WC predicts that Cs4RuO4 in I4/m (remark: not the ground state) has a net spin moment of 0.22 μ_B/atom.